crystal, space group, case, method, remark, result
orthorhombic Ir₂FeCr, Pmmm, +2% biaxial strain in the (001) plane, DFT-PBEsol, doubtful, orbital moment m_orb of the most strongly magnetic element 0.091 Bohr magnetons; strain energy per atom 20.20 meV atom⁻¹; mean biaxial stress (tension positive) 12.32 GPa
rhombohedral RuBi₂TiO₆, R3, -, DFT-PBEsol, -, C13 95.17 GPa; C33 158.1 GPa; C44 77.95 GPa; Poisson's ratio (Voigt–Reuss–Hill average) 0.319; polycrystalline longitudinal elastic wave velocity v_l 5.063 km/s; polycrystalline transverse sound velocity 2.610 km/s
monoclinic Co₄V₃TiSi₄, Pm, -, DFT-PBEsol, -, density of states within about 0.4 eV of the Fermi energy 0.776 states/eV per atom
hexagonal InPtTi, P6₃/mmc, -, MS-B86bl, -, mean atomic volume 17 Å3/atom
hexagonal BaGe₃O₄, P6̄2c, +0.8% biaxial strain in the (10-10) plane, GW (G0W0@HSE06), -, calculated bandgap energy 3.7 eV
tetragonal MnZnAsO, P4/nmm, spins up-down-up-down, DFT-HSE06, -, largest on-site spin moment 4.167 Bohr magnetons
tetragonal NiCo₂W, P4/mmm, -, PET-OMat-S (machine-learned potential), -, G_Hill 111.0 GPa; E_VRH 289.8 GPa; C11 350.1 GPa; C12 191.3 GPa; C13 196.9 GPa; C33 364.9 GPa
trigonal AlCsAsH, P3m1, -, DFT-PBEsol, -, direction-averaged hole mass m_h (harmonic mean) 1.548 m₀
orthorhombic InCd₂Ag₃Ba₃Ge₆, F222, +1.12% shear strain between [010] and [100], DFT-r2SCAN, -, mean nearest-neighbour distance 2.825 Å; minimum distance from In to its nearest neighbors 2.780 Å; longest In–neighbour distance in the first coordination sphere 2.797 Å
trigonal H₂Mn₂O₃, P3̄m1, on the lattice of H2Zn2O3, rev-vdW-DF2+SOC, -, density of states within about 0.2 eV of the Fermi energy 0.366 states/eV per atom; largest on-site spin moment 4.356 Bohr magnetons; maximum magnitude of the site-projected orbital moment 0.001 Bohr magnetons
cubic RbCdF3, Pm-3m, -, DFT (LDA), doubtful, direction-averaged hole mass m_h (harmonic mean) 1.050 m₀
monoclinic NiIrZr₂Ge₄, Pm, -, MS2, doubtful: it includes the strain energy of another functional's geometry, heat of formation -0.5 eV atom⁻¹